DFT results

formula & space group & case & theory & remark & result & experimental value \\
\hline
Ba4PdO6 & R-3c & +2.4% biaxial strain in the (10-10) plane, other dimensions held & r²SCAN & - & directionally averaged hole effective mass (harmonic mean) 1.449 mₑ; average of the two in-plane principal stresses (tension taken as positive) 4.191 GPa & - \\
bismuth tellurochloride & P6$_3$mc, No. 186 & uniaxially strained by +1.5% along [0001], zero transverse strain & rVV10 & - & directionally averaged hole effective mass (harmonic mean) 0.699 mₑ; energy difference ΔE with respect to the unstrained lattice 0.664 meV per atom; stress along the uniaxial loading direction (positive for tension) 0.405 GPa & - \\
Al$_2$ScInN$_4$ & Cm, No. 8 & - & GGA-PBEsol & - & directionally averaged hole effective mass (harmonic mean) 1.308 mₑ & - \\
silver tantalate & R-3c, No. 167 & - & r²SCAN+rVV10 & - & directionally averaged hole effective mass (harmonic mean) 1.792 mₑ & - \\
cubic CsCdCl3 & Pm-3m & - & GGA-PBEsol & doubtful & directionally averaged hole effective mass (harmonic mean) 0.554 mₑ & - \\
ZnCd$_2$MgSe$_4$ & I-4, No. 82 & - & GGA-PBE & - & directionally averaged hole effective mass (harmonic mean) 0.267 mₑ & - \\
Pb$_2$KO$_6$I & Fm-3m, No. 225 & - & optB88-vdW & doubtful & directionally averaged hole effective mass (harmonic mean) 2.588 mₑ & - \\
MnTiSr$_2$O$_6$ & Fm-3m, No. 225 & biaxial ε$_∥$ = +1.2%, (001) plane & DFT-LDA & doubtful & directionally averaged hole effective mass (harmonic mean) 2.578 mₑ & - \\
Ga$_2$In$_2$Se$_3$Te & P3m1, No. 156 & - & r²SCAN+D3(BJ) & doubtful: the gap is so narrow that the bands may be inverted & directionally averaged hole effective mass (harmonic mean) 0.314 mₑ & - \\
AlGa$_2$YAs$_4$ & Pm, No. 6 & - & DFT-LDA & - & directionally averaged hole effective mass (harmonic mean) 0.707 mₑ & - \\
trigonal ordered Mg$_{0.75}$Hg$_{0.25}$Se$_{0.25}$S$_{0.25}$Te$_{0.5}$ & P3m1 & - & GGA-PBEsol & - & directionally averaged hole effective mass (harmonic mean) 0.213 mₑ & - \\
niningerite (magnesium sulfide) & - & biaxial ε$_∥$ = +2.25%, (111) plane & TASK & - & directionally averaged hole effective mass (harmonic mean) 0.577 mₑ & - \\
Cu$_2$CaO$_4$ & I4$_1$/a, No. 88 & biaxial ε$_∥$ = -4.5%, (001) plane & r²SCAN & doubtful & directionally averaged hole effective mass (harmonic mean) 3.486 mₑ & - \\
SnZrPb$_2$O$_6$ & R3m, No. 160 & - & GGA-PBE & doubtful & directionally averaged hole effective mass (harmonic mean) 1.001 mₑ & - \\
cubic perovskite cesium cadmium fluoride & Pm-3m, No. 221 & - & DFT-LDA & doubtful & directionally averaged hole effective mass (harmonic mean) 0.927 mₑ & - \\
InAl$_3$N$_4$ & I4/mmm, No. 139 & - & AM05 & doubtful & directionally averaged hole effective mass (harmonic mean) 0.450 mₑ & - \\
BiMn$_2$I & P3m1, No. 156 & - & GGA-PBE & - & directionally averaged hole effective mass (harmonic mean) 0.381 mₑ; maximum local spin moment 3.907 μ_B & - \\
cubic double perovskite GaSr$_2$SbO$_6$ & - & - & GLLB-SC & doubtful & directionally averaged hole effective mass (harmonic mean) 1.234 mₑ & - \\
Mo$_2$S$_3$Te & Imm2, No. 44 & at p = 6 GPa & vdW-DF-cx & doubtful: the gap is so narrow that the bands may be inverted & directionally averaged hole effective mass (harmonic mean) 2.405 mₑ & - \\
HfZr$_3$O$_8$ & P-43m, No. 215 & - & r²SCAN & doubtful & directionally averaged hole effective mass (harmonic mean) 2.617 mₑ & - \\
silica & C2/c, No. 15 & uniaxially strained by -1.5% along [001] & GGA-PBE & - & directionally averaged hole effective mass (harmonic mean) 2.485 mₑ & - \\
titanium dioxide(B) & - & - & r²SCAN & - & directionally averaged hole effective mass (harmonic mean) 3.765 mₑ & TiO2 (anatase, I41/amd): hole mass 0.8 m_e (298 K) \\
Al$_3$As$_2$Sb & P3m1, No. 156 & - & GGA-PBEsol & - & directionally averaged hole effective mass (harmonic mean) 0.223 mₑ & - \\
W2Mo2S7Se & Pm & - & rev-vdW-DF2 & - & directionally averaged hole effective mass (harmonic mean) 0.718 mₑ & - \\